Computed values

compound, symmetry, case, method, remark, result
beta-silicon nitride, -, "Re_Si, M_tot = 0 μ_B at q = -3, M_tot = 1 μ_B at q = -4", DD-r2SCAN, one charge is never the lowest (negative U); an unsure charge correction; such values missed their lab check, "vertical electron photoionization energy of the defect in charge state -4 2.26 eV; Eem for hole capture at q = -4 (vertical, if radiative) 4.69 eV"
monoclinic hafnium oxide, -, "Hᵢ-F_O associate, on O bonded to 3 Hf at 2.08 Å on average, magnetization 0 μB per cell at charge +2 and 1 μB per cell at charge +1", HSE06, one charge is never the lowest (negative U); the pair isn't bound at some charges; such energies were too low in their lab check, vertical electron photoionization energy of the defect in charge state +1 1.42 eV
diamond cubic silicon, -, "Cr_Si, M_tot = 2 μ_B at q = 0, M_tot = 3 μ_B at q = -1", r²SCAN, may be a broken-symmetry spin state; one charge would lose its carrier to a band; such energies were too low in their lab check, "vertical electron photoionization energy of the defect in charge state -1 0.14 eV; Eem for hole capture at q = -1 (vertical, if radiative) 0.64 eV"
baddeleyite (zirconia), -, "S_O, on O bonded to 3 Zr at 2.09 Å on average, magnetization 0 μB per cell at charge +4 and 1 μB per cell at charge +3", HISS, it has rearranged away from the named sites; one charge is never the lowest (negative U); a lower electronic state was found; the host also self-traps holes; such values missed their lab check, "vertical valence-band-to-defect transition energy, initial charge +4 4.78 eV"
4H-silicon carbide, -, "V_C-V_C associate, C_k–C_k site pair, M(q = -1) = 1 μ_B, M(q = -2) = 0 μ_B", r²SCAN, such energies were too low in their lab check, "vertical electron photoionization energy of the defect in charge state -2 0.60 eV; Eem for hole capture at q = -2 (vertical, if radiative) 2.00 eV"
HfZrO4, Pc, "Cu on Hf's site, net spin 4 μB at charge +1 and 3 μB at charge 0", HISS, one charge is never the lowest (negative U); the same atoms are lower as another defect; the spin is unsure; the host also self-traps holes; such values missed their lab check, "vertical valence-band-to-defect transition energy, initial charge +1 2.15 eV"
α-alumina, "R-3c, #167", "Coᵢ, M_tot = 0 μ_B at q = -1, M_tot = 1 μ_B at q = -2", r²SCAN, a lower electronic state was found; one charge would lose its carrier to a band; such energies were too low in their lab check, "vertical electron photoionization energy of the defect in charge state -2 3.28 eV; Eem for hole capture at q = -2 (vertical, if radiative) 3.88 eV"
alpha-quartz silica, -, "V_O-As_Si associate, total magnetic moment 0 μB for q = +1 and 1 μB for q = 0, metastable configuration at q = 0", r²SCAN, such energies were too low in their lab check, "vertical electron photoionization energy of the defect in charge state 0 5.23 eV; Eem for hole capture at q = 0 (vertical, if radiative) 1.38 eV"
wurtzite GaN, P63mc, "interstitial Au, net spin 0 μB at charge +1 and 1 μB at charge 0, in a metastable form at charge +1", HISS, such values missed their lab check, "vertical electron photoionization energy of the defect in charge state 0 1.64 eV; Eem for hole capture at q = 0 (vertical, if radiative) 2.42 eV"
CuAu-I ordered In₀.₅Ga₀.₅As, -, "Pt_Ga, M_tot = 1 μ_B at q = 0, M_tot = 0 μ_B at q = -1", DD-r2SCAN, such values missed their lab check, "vertical electron photoionization energy of the defect in charge state -1 0.26 eV; Eem for hole capture at q = -1 (vertical, if radiative) 0.39 eV"
monoclinic IGZO (InGaZnO₄), "P2/m, #10", "V_O-Ga_Zn associate, cations ordered, O site, first shell of 3 In + 1 Zn with mean distance 2.12 Å, m_tot = 1 μB at q = +2 and 0 μB at q = +1, metastable (not lowest-energy) state at q = +1", HSE06, one charge is never the lowest (negative U); the pair isn't bound at some charges; such energies were too low in their lab check, "vertical electron photoionization energy of the defect in charge state +1 2.44 eV; Eem for hole capture at q = +1 (vertical, if radiative) 0.58 eV"
beta-gallium oxide, "C2/m, #12", "Fe_Ga, on Ga bonded to 6 O at 2.00 Å on average, magnetization 4 μB per cell at charge +1 and 5 μB per cell at charge 0", HSE06, the spin is unsure; the host also self-traps holes; such energies were too low in their lab check, "vertical valence-band-to-defect transition energy, initial charge +1 1.83 eV"
hexagonal lanthanum oxide, -, "Zn_La, M_tot = 1 μ_B at q = -2, M_tot = 0 μ_B at q = -3", DD-r2SCAN, one charge is never the lowest (negative U); such values missed their lab check, vertical electron photoionization energy of the defect in charge state -3 2.67 eV
bixbyite indium oxide, "Ia-3, #206", "Al_In, In site type: 6 × O at mean 2.19 Å, spin polarization 1 μB at q = +1 and 0 μB at q = 0, metastable minimum used for q = 0", HISS, the host also self-traps holes; such values missed their lab check, "vertical valence-band-to-defect transition energy, initial charge +1 2.64 eV"
diamond-cubic germanium, "Fd-3m, #227", "V_Ge-C_Ge associate, M_tot = 2 μ_B at q = -2, M_tot = 1 μ_B at q = -3", DD-r2SCAN, the spin is unsure; less sure for a partly filled level; depends on the cell's size; such values missed their lab check, "vertical electron photoionization energy of the defect in charge state -3 0.16 eV; Eem for hole capture at q = -3 (vertical, if radiative) 0.55 eV; vertical valence-band-to-defect transition energy, initial charge -2 0.66 eV"